crystal	space group	theory	result	measured
tetragonal Ga2SbP	I-42d, no. 122	r²SCAN	κ_lat along the a axis at 300 K from the phonon Boltzmann equation in r2SCAN 28.56 W/mK; r2SCAN lattice thermal conductivity κ_L in the b direction at 300 K from the phonon Boltzmann equation 28.56 W/mK; κ_L along c at 300 K (r2SCAN-BTE) 25.44 W/mK; κ-weighted median phonon MFP (r2SCAN, BTE, 300 K) 295.5 nm; isotropic average of the lattice thermal conductivity tensor at 300 K without isotopic disorder (phonon Boltzmann equation, r2SCAN meta-GGA) 28.63 W/mK; four-phonon contribution to the total scattering rate of heat-carrying phonons at 300 K (r2SCAN) 14 %	-
triclinic Al11O15N	P1, no. 1	r²SCAN	κ_lat along the a axis at 300 K from the phonon Boltzmann equation in r2SCAN 29.29 W/mK; r2SCAN lattice thermal conductivity κ_L in the b direction at 300 K from the phonon Boltzmann equation 29.22 W/mK; κ_L along c at 300 K (r2SCAN-BTE) 26.99 W/mK; κ-weighted median phonon MFP (r2SCAN, BTE, 300 K) 137.8 nm; isotropic average of the lattice thermal conductivity tensor at 300 K without isotopic disorder (phonon Boltzmann equation, r2SCAN meta-GGA) 28.49 W/mK; r2SCAN BTE 4ph share of heat-carrying phonon scattering at T = 300 K 2.2 %	-
monoclinic GeSi	P2_1, no. 4	r²SCAN	κ_lat along the a axis at 300 K from the phonon Boltzmann equation in r2SCAN 31.08 W/mK; r2SCAN lattice thermal conductivity κ_L in the b direction at 300 K from the phonon Boltzmann equation 34.90 W/mK; κ_L along c at 300 K (r2SCAN-BTE) 32.60 W/mK; κ-weighted median phonon MFP (r2SCAN, BTE, 300 K) 719.6 nm; isotropic average of the lattice thermal conductivity tensor at 300 K without isotopic disorder (phonon Boltzmann equation, r2SCAN meta-GGA) 35.56 W/mK; r2SCAN BTE 4ph share of heat-carrying phonon scattering at T = 300 K 5.3 %	-
open-framework Si (Si24)	Cmcm	r²SCAN	κ_lat along the a axis at 300 K from the phonon Boltzmann equation in r2SCAN 92.00 W/mK; r2SCAN lattice thermal conductivity κ_L in the b direction at 300 K from the phonon Boltzmann equation 65.42 W/mK; κ_L along c at 300 K (r2SCAN-BTE) 35.68 W/mK; κ-weighted median phonon MFP (r2SCAN, BTE, 300 K) 308.7 nm; isotropic average of the lattice thermal conductivity tensor at 300 K without isotopic disorder (phonon Boltzmann equation, r2SCAN meta-GGA) 67.08 W/mK; r2SCAN BTE 4ph share of heat-carrying phonon scattering at T = 300 K 7.0 %	Si (diamond cubic, Fd-3m): thermal conductivity = 150 W/(m K) (300 K); Si (diamond, Fd-3m): thermal conductivity = 1.5 W/(cm K)
monoclinic Cu2GeO3	Cm, no. 8	r²SCAN	κ_lat along the a axis at 300 K from the phonon Boltzmann equation in r2SCAN 6.14 W/mK; r2SCAN lattice thermal conductivity κ_L in the b direction at 300 K from the phonon Boltzmann equation 5.91 W/mK; κ_L along c at 300 K (r2SCAN-BTE) 10.39 W/mK; κ-weighted median phonon MFP (r2SCAN, BTE, 300 K) 63.3 nm; isotropic average of the lattice thermal conductivity tensor at 300 K without isotopic disorder (phonon Boltzmann equation, r2SCAN meta-GGA) 7.62 W/mK; r2SCAN BTE 4ph share of heat-carrying phonon scattering at T = 300 K 13.4 %	-
Ca2Bi	I4/mmm	r2SCAN+rVV10	κ_lat along the a axis at 300 K from the phonon Boltzmann equation in r2SCAN 3.13 W/mK; r2SCAN lattice thermal conductivity κ_L in the b direction at 300 K from the phonon Boltzmann equation 3.13 W/mK; κ_L along c at 300 K (r2SCAN-BTE) 2.59 W/mK; κ-weighted median phonon MFP (r2SCAN, BTE, 300 K) 35.6 nm; isotropic average of the lattice thermal conductivity tensor at 300 K without isotopic disorder (phonon Boltzmann equation, r2SCAN meta-GGA) 2.97 W/mK; r2SCAN BTE 4ph share of heat-carrying phonon scattering at T = 300 K 7.2 %	-
orthorhombic MgZr2O5	Cmcm, no. 63	r²SCAN	κ_lat along the a axis at 300 K from the phonon Boltzmann equation in r2SCAN 10.37 W/mK; r2SCAN lattice thermal conductivity κ_L in the b direction at 300 K from the phonon Boltzmann equation 8.06 W/mK; κ_L along c at 300 K (r2SCAN-BTE) 10.08 W/mK; κ-weighted median phonon MFP (r2SCAN, BTE, 300 K) 76.6 nm; isotropic average of the lattice thermal conductivity tensor at 300 K without isotopic disorder (phonon Boltzmann equation, r2SCAN meta-GGA) 9.57 W/mK; r2SCAN BTE 4ph share of heat-carrying phonon scattering at T = 300 K 8.1 %	-
cubic Mg2W3O8	P2_13, no. 198	r²SCAN	κ_lat along the a axis at 300 K from the phonon Boltzmann equation in r2SCAN 8.35 W/mK; r2SCAN lattice thermal conductivity κ_L in the b direction at 300 K from the phonon Boltzmann equation 8.35 W/mK; κ_L along c at 300 K (r2SCAN-BTE) 8.35 W/mK; κ-weighted median phonon MFP (r2SCAN, BTE, 300 K) 140.2 nm; isotropic average of the lattice thermal conductivity tensor at 300 K without isotopic disorder (phonon Boltzmann equation, r2SCAN meta-GGA) 8.39 W/mK; r2SCAN BTE 4ph share of heat-carrying phonon scattering at T = 300 K 2.0 %	-
trigonal CaMg5Bi4	P-3m1, no. 164	r2SCAN+rVV10	κ_lat along the a axis at 300 K from the phonon Boltzmann equation in r2SCAN 1.42 W/mK; r2SCAN lattice thermal conductivity κ_L in the b direction at 300 K from the phonon Boltzmann equation 1.42 W/mK; κ_L along c at 300 K (r2SCAN-BTE) 1.61 W/mK; κ-weighted median phonon MFP (r2SCAN, BTE, 300 K) 13.1 nm; r2SCAN BTE 4ph share of heat-carrying phonon scattering at T = 300 K 14.4 %; maximum directional lattice thermal conductivity at 300 K from the Boltzmann transport equation with r2SCAN 1.61 W/mK	-
tetragonal perovskite PbTiO3	-	r²SCAN	κ_lat along the a axis at 300 K from the phonon Boltzmann equation in r2SCAN 6.66 W/mK; r2SCAN lattice thermal conductivity κ_L in the b direction at 300 K from the phonon Boltzmann equation 6.66 W/mK; κ_L along c at 300 K (r2SCAN-BTE) 3.69 W/mK; κ-weighted median phonon MFP (r2SCAN, BTE, 300 K) 24.0 nm; isotropic average of the lattice thermal conductivity tensor at 300 K without isotopic disorder (phonon Boltzmann equation, r2SCAN meta-GGA) 5.69 W/mK; r2SCAN BTE 4ph share of heat-carrying phonon scattering at T = 300 K 14.4 %	thermal conductivity = 2 W/(m K) (single crystal)
monoclinic Ca3La7Ce3N13	Cm, no. 8	r²SCAN	κ_lat along the a axis at 300 K from the phonon Boltzmann equation in r2SCAN 1.73 W/mK; r2SCAN lattice thermal conductivity κ_L in the b direction at 300 K from the phonon Boltzmann equation 2.59 W/mK; κ_L along c at 300 K (r2SCAN-BTE) 1.58 W/mK; κ-weighted median phonon MFP (r2SCAN, BTE, 300 K) 9.4 nm; isotropic average of the lattice thermal conductivity tensor at 300 K without isotopic disorder (phonon Boltzmann equation, r2SCAN meta-GGA) 1.98 W/mK; r2SCAN BTE 4ph share of heat-carrying phonon scattering at T = 300 K 13.6 %	-
orthorhombic WMo3S8	Pmmn, no. 59	r2SCAN+rVV10	κ_lat along the a axis at 300 K from the phonon Boltzmann equation in r2SCAN 3.65 W/mK; r2SCAN lattice thermal conductivity κ_L in the b direction at 300 K from the phonon Boltzmann equation 66.71 W/mK; κ_L along c at 300 K (r2SCAN-BTE) 69.81 W/mK; κ-weighted median phonon MFP (r2SCAN, BTE, 300 K) 165.5 nm; isotropic average of the lattice thermal conductivity tensor at 300 K without isotopic disorder (phonon Boltzmann equation, r2SCAN meta-GGA) 52.24 W/mK; r2SCAN BTE 4ph share of heat-carrying phonon scattering at T = 300 K 1.6 %	-
orthorhombic LiNd2HO3	Immm, no. 71	r²SCAN	κ_lat along the a axis at 300 K from the phonon Boltzmann equation in r2SCAN 5.83 W/mK; r2SCAN lattice thermal conductivity κ_L in the b direction at 300 K from the phonon Boltzmann equation 5.39 W/mK; κ_L along c at 300 K (r2SCAN-BTE) 5.13 W/mK; κ-weighted median phonon MFP (r2SCAN, BTE, 300 K) 43.2 nm; isotropic average of the lattice thermal conductivity tensor at 300 K without isotopic disorder (phonon Boltzmann equation, r2SCAN meta-GGA) 5.57 W/mK; r2SCAN BTE 4ph share of heat-carrying phonon scattering at T = 300 K 20.0 %	-
monoclinic La2Be2SiO7	C2/c, no. 15	r²SCAN	κ_lat along the a axis at 300 K from the phonon Boltzmann equation in r2SCAN 6.47 W/mK; r2SCAN lattice thermal conductivity κ_L in the b direction at 300 K from the phonon Boltzmann equation 6.22 W/mK; κ_L along c at 300 K (r2SCAN-BTE) 6.93 W/mK; κ-weighted median phonon MFP (r2SCAN, BTE, 300 K) 49.5 nm; isotropic average of the lattice thermal conductivity tensor at 300 K without isotopic disorder (phonon Boltzmann equation, r2SCAN meta-GGA) 6.61 W/mK; r2SCAN BTE 4ph share of heat-carrying phonon scattering at T = 300 K 6.7 %	-
rock-salt MgSe	Fm-3m, no. 225	r²SCAN	κ_lat along the a axis at 300 K from the phonon Boltzmann equation in r2SCAN 10.68 W/mK; r2SCAN lattice thermal conductivity κ_L in the b direction at 300 K from the phonon Boltzmann equation 10.68 W/mK; κ_L along c at 300 K (r2SCAN-BTE) 10.68 W/mK; κ-weighted median phonon MFP (r2SCAN, BTE, 300 K) 85.6 nm; isotropic average of the lattice thermal conductivity tensor at 300 K without isotopic disorder (phonon Boltzmann equation, r2SCAN meta-GGA) 11.04 W/mK; r2SCAN BTE 4ph share of heat-carrying phonon scattering at T = 300 K 20.6 %	-
tetragonal MgHgZn2Se4	I-42m, no. 121	r2SCAN+rVV10	κ_lat along the a axis at 300 K from the phonon Boltzmann equation in r2SCAN 2.58 W/mK; r2SCAN lattice thermal conductivity κ_L in the b direction at 300 K from the phonon Boltzmann equation 2.58 W/mK; κ_L along c at 300 K (r2SCAN-BTE) 1.97 W/mK; κ-weighted median phonon MFP (r2SCAN, BTE, 300 K) 18.6 nm; isotropic average of the lattice thermal conductivity tensor at 300 K without isotopic disorder (phonon Boltzmann equation, r2SCAN meta-GGA) 2.43 W/mK; r2SCAN BTE 4ph share of heat-carrying phonon scattering at T = 300 K 26.4 %	-